Computed values

RPBE on rescaled r2SCAN geometries gives the Ru-O complex (substitutional Ru and off-center substitutional O on two Ir sites) in cubic iridium (space group Fm3̄m) (108-site supercell, pair separation 1.97 Å, lattice-site separation 2.72 Å, 2 common host neighbors, O coordinated by 2 Ir) (remark: the same calculation in r2SCAN missed its lab check on indium's pairs in Cu and Ag; may include binding to the vacancy beside O) an E_bind (> 0 attractive, < 0 repulsive) of 0.217 eV.